r2SCAN's bands with HSE06's correction to the gap (without spin-orbit coupling) gives barium digermanide (Pnma) (temperature: 900, doping: 20) a calculated band gap of the bands used, negative for an overlap of 1.04 eV. r2SCAN's bands with HSE06's correction to the gap (without spin-orbit coupling) gives iron diboride (Pnma) (temperature: 900, doping: 20) a calculated band gap of the bands used, negative for an overlap of 1.18 eV.